DFT results

Crystal & Space group & Theory & Bulk modulus [GPa] \\
\hline
TaPtAl & F$\bar{4}$3m, cubic & PBEsol & 190 \\
TaW$_{3}$Mo$_{2}$ & Cmm2, orthorhombic & PBEsol & 290 \\
Ba$_{2}$MoCuN & P4/mmm, tetragonal & PBEsol & 54 \\
Ba$_{4}$N$_{2}$FI & R$\bar{3}$m, rhombohedral & PBEsol0 & 48 \\
Ta$_{3}$TiW$_{4}$ & P4/mmm, tetragonal & PET-OMAD-S (machine-learned potential) & 218 \\
Ga$_{2}$AlNAs$_{2}$ & P3m1, trigonal & HSE06 & 88 \\
Rb$_{2}$PbAs$_{2}$ & Ibam, orthorhombic & PET-OMat-S (machine-learned potential) & 15 \\
NaBaScWO6 & F-43m & MACE-MPA-0 (machine-learned potential) & 140 \\
TaNi$_{4}$Ga & F$\bar{4}$3m, cubic & PET-OMat-S (machine-learned potential) & 197 \\
MgGa2O3Se & P1 & PBEsol & 76 \\
CGe3Si & Imm2 & PET-OMAD-S (machine-learned potential) & 99 \\
Ba$_{2}$Ga$_{3}$Si & P$\bar{6}$m2, hexagonal & PBEsol & 46 \\
TiNbSb & I4mm, tetragonal & PBEsol & 150 \\
TaWPd$_{6}$ & Cmmm, orthorhombic & PET-OMat-S (machine-learned potential) & 209 \\
Ag2TaPO6 & P-1 & SevenNet-l3i5 (machine-learned potential) & 55 \\
MgSnN$_{2}$ (magnesium tin nitride) & P3m1, trigonal & PET-OMAD-S (machine-learned potential) & 122 \\